- tetragonal IrGa$_{4}$Al intermetallic (I4/mcm), silicon incorporated on the gallium sublattice, 1 in 16: PBEsol substitution energy -0.1 eV
- tetragonal gold copper gallium sulfide AuCu$_{2}$GaS$_{4}$ (I$\bar{4}$2m), arsenic incorporated on the sulfur sublattice, 1 in 16: r2SCAN-L density of states within about 0.4 eV of the Fermi level 0.575 states/eV per atom
- hexagonal lead sulfide PbS (P6$_{3}$/mmc): HSE06 theoretical band gap 0.2 eV; vs experimental value: PbS (galena, Fm-3m): band gap = 0.4 eV
- La2Rh4Ge3Si (P-4m2), neutral Ge vacancy (4-fold site), 40-atom cell: PBEsol density of states within about 0.4 eV of the Fermi level 0.592 states/eV per atom
- MgCeSn2 (I-42m): PBEsol net magnetic moment 0.2 μB/atom
- keithconnite (Pd$_{20}$Te$_{7}$): r2SCAN+rVV10 (remark: doubtful: it includes the strain energy of another functional's geometry) formation energy -0.3 eV/atom
- LaBiAl2O6 (R32), Sn substituting for Bi, 1 in 4: r2SCAN net spin moment of the cell 1 μB, largest spin moment on one atom 0.326 μB
- Hf2CuGe, (010) film, about 8 Å thick (on the ordered crystal's own axes), with Ni for the outermost Cu: PBEsol work function 3.9 eV